Computed values

Formula & Symmetry & Case & Method & Remark & Result & lab value \\
\hline
Nb$_2$Pd$_3$S$_8$ (100) & Pbam & outermost layer S, subsurface Pd, S, S, Nb and S & DFT-r2SCAN & - & onset of empty surface states below the bulk CB edge 0.12 eV; direction-averaged surface stress (tensile positive) -0.1 N/m & - \\
double perovskite Ba$_2$MnMoO$_6$ (110) & - & outermost layer 2 O, subsurface Ba$_2$MnMoO$_2$ & r²SCAN+U & - & energy of occupied surface states above the valence band maximum 0.42 eV; direction-averaged surface stress (tensile positive) 0.8 N/m & - \\
Zr$_2$Pt$_2$GaSb & I$\bar{4}$2d & V$_{Sb}$, in the growth that favours it most & r²SCAN with HSE06 band edges & further charges may be stable & defect formation energy of the 0 charge state for E$_F$ at the valence band edge 3.21 eV; defect formation energy of the -1 charge state for E$_F$ at the valence band edge 4.02 eV; defect formation energy of the -2 charge state for E$_F$ at the valence band edge 5.04 eV; defect formation energy of the -3 charge state for E$_F$ at the valence band edge 6.30 eV & - \\
cubic barium fluoride & Fm$\bar{3}$m & S$_{F}$ & r²SCAN with HSE06 band edges & further charges may be stable & emission bandwidth at 300 K for hole capture by a center of charge -1 0.61 eV & - \\
Bi$_2$GeO$_5$ (110) & Cmc2$_1$ & outermost layer O, subsurface Bi and Ge, from the bulk band edges & DFT-r2SCAN & - & ionization potential 5.91 eV & - \\
iridarsenite (IrAs2) & P21/c & - & DFT-r2SCAN & - & hull distance 0.0 meV per atom; cohesive energy per atom 4.84 eV per atom; crystallographic density D$_x$ 10.73 g/cm^3; heat of formation with spin-orbit effects included -0.546 eV per atom & density = 10.86 g/cm³ (300 K) \\
Na$_2$HfSi$_2$O$_7$ & P$\bar{1}$ & Hf$_{Na}$, site 2i at 0.26 0.15 0.51 & r²SCAN with HSE06 band edges & further charges may be stable & no-phonon line energy for hole trapping by the defect in charge state +2 4.25 eV; lattice relaxation energy for hole capture by the +2 charge state 1.12 eV; average phonon energy for hole capture in charge state +2 71 meV; lower bound on the Huang–Rhys factor S for hole capture in charge state +2 15.7; classical nonradiative hole-trapping barrier (defect charge +2 before capture) 2.18 eV; E$_{em}$ (radiative h⁺ capture, initial charge +2) 3.13 eV & - \\
Tl$_3$NbSe$_4$ (100) & I$\bar{4}$3m & outermost layer 2 Se, subsurface Tl$_3$Nb & r²SCAN+rVV10 & - & calculated E$_g$,surf 2.03 eV & - \\
ε1-Cu3Ge & Pmmn & (001) surface, ending in CuGe over 2 Cu & DFT-r2SCAN & - & surface relaxation Δz of the outer Ge atoms (relative to the slab center, outward positive) -0.03 Å; surface relaxation Δz of the outer Cu atoms (relative to the slab center, outward positive) -0.17 Å & - \\
Au$_{0.492}$Ag$_{0.508}$ & Fm$\bar{3}$m & statistically disordered mixed crystal & DFT-r2SCAN & - & formation enthalpy -0.06 eV per atom & - \\
BaSi$_4$O$_9$ & P321 & N$_{O}$, site 6g at 0.11 0.79 0.33 & r²SCAN with HSE06 band edges & further charges may be stable & unpaired electron count at charge +2 1; unpaired electron count at charge 0 1; unpaired electron count at charge -1 0.00 & - \\
BaSi2O5 & Pnma & neutral Ba vacancy, Ba-rich & DFT-r2SCAN & - & ΔE$_f$ without atomic relaxation 12.54 eV; change in net magnetic moment 2 μB & - \\
strontium nitride fluoride (Sr$_2$NF) & Fd$\bar{3}$m & V$_{Sr}$ & r²SCAN with HSE06 band edges & - & ZPL (e⁻ capture at q = -1) 1.16 eV; d$_{FC}$ (electron capture, initial charge state -1) 0.62 eV; mean phonon energy ħω for electron capture at q = -1 37 meV; lower limit of the Huang-Rhys parameter for electron capture at q = -1 16.7; configuration-coordinate crossing-point barrier for electron capture by the -1 charge state 0.11 eV; free-to-bound emission peak (radiative electron capture, initial q = -1) 0.53 eV & - \\
Ba6Au2Al & Fmmm & - & r²SCAN+rVV10 & - & minimum Ba–Au interatomic distance 3.37 Å; minimum Ba–Al interatomic distance 3.48 Å & - \\
K3NpO4(OH)2·2H2O & P21/c & (100) surface, ending in H over O and K, from the bulk band edges & DFT-HSE06 & - & electron affinity χ 1.56 eV & - \\
ordered Mg$_{0.125}$Cd$_{0.875}$Te & F$\bar{4}$3m & Li$_{Mg}$ & r²SCAN+rVV10 with HSE06 band edges & - & acceptor level (0/-) above E$_v$ 0.09 eV; acceptor level (0/-) below E$_c$ 1.67 eV & - \\